Calculated properties

Calculations on Ag-site Ni in RbAgZnSe2 [C2/m, monoclinic] (on 1 of 6 sublattice sites) with SOGGA11 yield a computed widest gap near the Fermi level of 1.552 eV and a computed gap between filled and empty levels of 0.000 eV. With PBEsol, we obtain for Sc substituting for Mo (6-fold site) in Mo3B2 [P4/mbm] (1 in 18) a substitution energy of -0.6 eV. With PBEsol, we obtain for Sc5CNCl7 [P1, triclinic] (closely spaced dopants) (remark: doubtful: the reference from which the result counts may be unsound) an interaction energy of the pair (negative for attraction) of 0.240 eV. Calculations on Fe5CoNi4 [P4/mmm, tetragonal] with PBEsol yield a density of states within about 0.4 eV of the Fermi level of 0.991 states/eV per atom, a spin polarisation near the Fermi level of -19.20 % and a largest spin moment on one atom of 2.588 μB.